Calculated properties

Crystal; Space group; System; Theory; Remark; Surface formation energy [J/m^2]
LaRhSn; P-62m; (10-10) surface, 19.3 Å film; DFT-PBEsol; -; 1.20
(0 1 0)-oriented orthorhombic Rh2Cr surface; Cmcm, no. 63; 6.8 Å thick film; DFT (r2SCAN); -; 2.98
(0 1 0)-oriented orthorhombic Hg2MgTe3 surface; Imm2, no. 44; 6.9 Å thick film; PBEsol+D3(BJ); doubtful: it includes the strain energy of another functional's geometry; 0.44
SrCuZn2Ga; Imm2; (100) surface, 8.5 Å film; r2SCAN+D3(BJ)-ATM; -; 1.10
(0 1 0)-oriented orthorhombic Pt5W surface; Cmmm, no. 65; 17.6 Å thick film; DFT (r2SCAN); -; 1.78
Hf4C3; R-3m; (10-11) surface, 8.5 Å film; DFT-PBEsol; -; 3.48
(1 0 1)-oriented tetragonal RhRu4Ti5 surface; P4/mmm, no. 123; 12.0 Å thick film; PET-OMAD-S (machine-learned potential); -; 2.84
(0 1 0)-oriented monoclinic Ge3SiC4 surface; Cm, no. 8; 16.3 Å thick film; hybrid DFT (HSE06); doubtful: it includes the strain energy of another functional's geometry; 1.03
(11-20)-oriented rhombohedral NiTe surface; R3m, no. 160; 15.5 Å thick film; DFT-PBEsol; -; 0.66
(0 0 1)-oriented orthorhombic IrGe4 surface; Ccce, no. 68; 11.4 Å thick film; DFT-PBEsol; -; 1.30
(1 0 0)-oriented tetragonal SnIn2ZnSb4 surface; I-42m, no. 121; 6.4 Å thick film; DFT (LDA); doubtful: it includes the strain energy of another functional's geometry; 0.76
(1 0 0)-oriented tetragonal ScLaP surface; I4/mmm, no. 139; 6.3 Å thick film; PET-OMat-S (machine-learned potential); -; 0.83
HfNb5C4; C2/m; (100) surface, 13.2 Å film; HSEsol; doubtful: it includes the strain energy of another functional's geometry; 2.53
(1 1 0)-oriented fergusonite TaGdO4 surface; C2/c, no. 15; 9.6 Å thick film; MACE-MPA-0 (machine-learned potential); -; 1.13
BaMgAg; P4/nmm; (100) surface, 7.0 Å film; DFT-PBEsol; -; 0.59
(1 1 0)-oriented tetragonal Cu3Au5 surface; P4/mmm, no. 123; 4.0 Å thick film; hybrid DFT (HSE06); doubtful: it includes the strain energy of another functional's geometry; 1.11
Co4Zn; I4/m; (110) surface, 11.8 Å film; DFT-PBEsol; -; 2.92
(1 1 0)-oriented cubic AlRhIrMg surface; F-43m, no. 216; 4.3 Å thick film; hybrid DFT (HSE06); doubtful: it includes the strain energy of another functional's geometry; 2.12
(0 1 0)-oriented orthorhombic Ga5NiSc6 surface; Cmmm, no. 65; 6.9 Å thick film; BEEF-vdW; doubtful: it includes the strain energy of another functional's geometry; 1.18
Na2CrO4; I-42m; (100) surface, 8.3 Å film; r2SCAN+rVV10; -; 0.40
(0 1 0)-oriented orthorhombic Ag3SeF2 surface; Immm, no. 71; 10.3 Å thick film; hybrid DFT (HSE06); doubtful: it includes the strain energy of another functional's geometry; 0.18
(0 1 0)-oriented monoclinic BiPb2ScO6 surface; P2_1/c, no. 14; 5.8 Å thick film; DFT-PBEsol; -; 0.71
Zr2Ni4ZnAl; P-3m1; (10-10) surface, 3.5 Å film; DFT (LDA); doubtful: it includes the strain energy of another functional's geometry; 2.76
(0 0 1)-oriented monoclinic NbGaO4 surface; P2/c, no. 13; 9.9 Å thick film; MACE-MPA-0 (machine-learned potential); -; 0.95